Simulation summary

Compound; Symmetry; System; Functional; Remark; Result
CoPS (100); Pca2_1, #29; 8.0 Å film; PBEsol; -; "avg. NN distance rNN 2.147 Å; z_max − z_min of the slab's atomic positions 6.559 Å; minimum distance between any two atoms 2.100 Å"
Hf4TiC5 (100); I4/m, #87; 10.8 Å film; r2SCAN; -; "avg. NN distance rNN 2.200 Å; z_max − z_min of the slab's atomic positions 10.16 Å; minimum distance between any two atoms 2.080 Å"
Ba2CaMoO6 (010); C2/m, #12; 11.7 Å film; PBEsol; -; "avg. NN distance rNN 2.099 Å; z_max − z_min of the slab's atomic positions 11.16 Å; minimum distance between any two atoms 1.782 Å"
WB; -; (100) surface slab, about 10 Å thick, with Mo for the outermost W; PBEsol; -; "avg. NN distance rNN 2.055 Å; thickness t measured between outermost atomic centres 7.825 Å; substituent–host nearest-neighbor distance in the film 2.202 Å"
La3Rh2In3 (010); C2/m, #12; 11.9 Å film; r2SCAN; -; "avg. NN distance rNN 2.759 Å; z_max − z_min of the slab's atomic positions 9.950 Å; minimum distance between any two atoms 2.437 Å"
TiNbMo4 (010); Cmmm, #65; 14.3 Å film; r2SCAN; -; "avg. NN distance rNN 2.676 Å; z_max − z_min of the slab's atomic positions 12.46 Å; minimum distance between any two atoms 2.643 Å"
Ba2CN2Br2 (010); C2/m, #12; 9.2 Å film; HSE06; -; "avg. NN distance rNN 2.208 Å; z_max − z_min of the slab's atomic positions 7.515 Å; minimum distance between any two atoms 1.226 Å"
VFePtPd; I-4m2; (100) surface, 7.5 Å film; r2SCAN; doubtful; "avg. NN distance rNN 2.560 Å; z_max − z_min of the slab's atomic positions 5.844 Å; minimum distance between any two atoms 2.477 Å"
Ti4SiC2S (11-20); P-6m2, #187; 7.7 Å film; r2SCAN; -; "avg. NN distance rNN 2.170 Å; z_max − z_min of the slab's atomic positions 7.200 Å; minimum distance between any two atoms 2.019 Å"
RhPdAs; P-62m; (10-10) surface, 16.7 Å film; r2SCAN; -; "avg. NN distance rNN 2.449 Å; z_max − z_min of the slab's atomic positions 15.24 Å; minimum distance between any two atoms 2.370 Å"
LaPdSb2 (100); P4/nmm, #129; 4.5 Å film; PBEsol; -; "avg. NN distance rNN 2.765 Å; z_max − z_min of the slab's atomic positions 3.353 Å; minimum distance between any two atoms 2.643 Å"
LaScGa2; Fm-3m; (110) surface, 5.0 Å film; r2SCAN; -; "avg. NN distance rNN 2.896 Å; z_max − z_min of the slab's atomic positions 3.706 Å; minimum distance between any two atoms 2.626 Å"